HSE gives rhombohedral lanthanum rhodium fluoride LaRhF6 (#148) a computed band gap Eg of 4.5 eV.

PBEsol+D3(BJ) predicts that CaCdSe2 (R-3m) has a computed band gap Eg of 1.8 eV.

HSE predicts that orthorhombic ordered Si0.5Sn0.5 (#53) has a computed band gap Eg of 0.0 eV.

HSE12s gives orthorhombic ordered LaIn0.5Ga1.5Al2 (#38) ([001] axis strained uniaxially by +1.6%) a computed band gap Eg of 0.0 eV.

HSE predicts that rhombohedral Ni5Pb intermetallic (#155) (with the lattice vectors of Pd5Pb) (remark: doubtful: the cell isn't fully relaxed) has a computed band gap Eg of 0.0 eV.

DFT-LDA gives rhombohedral CaCuZnAl intermetallic (#160) a computed band gap Eg of 0.0 eV.

HSE gives monoclinic calcium scandium oxide Ca2Sc2O5 (#12) a computed band gap Eg of 5.1 eV.

DFT-LDA gives 1T-VSe2 (P-3m1) (+1.6% biaxial strain in the (0001) plane) a computed band gap Eg of 0.0 eV.